formula, space group, case, method, remark, result
CaCoF4, I41/a, -, r²SCAN, -, atomic volume 12.5 Å3/atom
Bi2Sb2S3Te3, -, "neutral vacancy on the Bi sublattice in a sheet, 20-atom host supercell", HSE12, doubtful, workfunction 5.56 eV
PtSi2, Pnnm, "Sn on the Pt site, site fraction 1/8", OFR2, -, D(E) averaged from about 0.4 eV below to about 0.4 eV above E_F 0.277 states/eV per atom
Sn2Ge5C, Pm, "neutral H at an interstitial site, 32-atom host supercell", r²SCAN, doubtful: a reported test of magnetic order or of stability may not show what is said of it, largest host-atom relaxation distance 1.258 Å